DFT results

| Compound | Case | Functional | Remark | q_B(reacting Hf, TS) [e] | q_B(reacting Cl, TS) [e] |
|---|---|---|---|---|---|
| amorphous HfO2 surface with an OH density of 6.7 nm⁻² | reaction O-H* + HfCl4 → O-HfCl3* + HCl (first ligand exchange), slab model with a 1.19 nm² lateral cell | r2SCAN+rVV10 | one patch of a glass that a learned potential made | 2.56 | -0.69 |